First-principles data

crystal & symmetry & case & method & remark & result & expt. \\
\hline
monoclinic MgZn2O3 & #12 & neutral oxygen vacancy defect (Vac_{O}) (site 2 of 4), 24-atom simulation cell, with respect to the elemental phases & MACE-MPA-0 (machine-learned potential) & - & ΔEf 5.2 eV & - \\
rhombohedral LiSbSn2O6 & #146 & - & MACE-MPA-0 (machine-learned potential) & - & mean atomic volume 13 Å^3/atom & - \\
Sc3AlGaN5 & Cmcm & - & PET-OMAD-S (machine-learned potential) & - & GH 155.6 GPa; Young's modulus E in the Hill approximation 375.6 GPa; maximum zone-centre phonon frequency ω_max of the modelled cell 728.6 cm-1; mixing enthalpy with respect to I4/mmm Sc3Ga2N5 and I4/mmm Sc3Al2N5 0.556 meV per atom; Poisson's ratio (Hill) 0.207; polycrystalline longitudinal elastic wave velocity vl 9.335 km/s & - \\
tetragonal InBAs2 & #115 & - & revPBE & - & theoretical E_gap 0.0 eV & - \\
Zr2SnSiO8 & I-4m2 & (100) surface, 10.2 Å film & HSE06@PBE & - & EA 3.8 eV & - \\
trigonal AgCuAl & #156 & (11-20)-oriented surface, film 5.6 angstroms in thickness & RPBE & - & theoretical E_gap 0.0 eV & - \\
In2S3 & R-3c & (0001) surface, 5.9 Å film & DFT (PBEsol) & - & specific surface energy 0.3 J/m² & - \\
tetragonal CuAgI2 & #115 & - & DFT (PBE) & doubtful: the cell and its end members may not have kept one structure & mixing enthalpy with respect to F-43m CuI and F-43m AgI 8.576 meV per atom & - \\
monoclinic Li4Cd2SiGeO8 & #6 & neutral oxygen vacancy defect (Vac_{O}) (site 4 of 6), 32-atom simulation cell, with respect to the elemental phases & DFT (PBEsol) & - & ΔEf 3.6 eV & - \\
2H-AlN & - & (10-10)-oriented surface, film 13.5 angstroms in thickness & HSE06+D3(BJ) & - & theoretical minimum direct band gap 4.028 eV & bulk AlN (2H wurtzite, P63mc): band gap = 6.3 eV (direct) \\
orthorhombic TiNbSi4 & #38 & (010)-oriented surface, film 7.1 angstroms in thickness & DFT (PBEsol) & - & electronic DOS in a window of about ±0.2 eV centered on the Fermi energy 0.475 states/eV per atom & - \\
trigonal YScInN3 & #156 & neutral yttrium vacancy defect (Vac_{Y}), cell size N_atoms = 24 & DFT (PBEsol) & doubtful & net μ_spin per cell 0.171 Bohr magnetons; largest local spin magnetic moment μ_spin 0.043 Bohr magnetons & - \\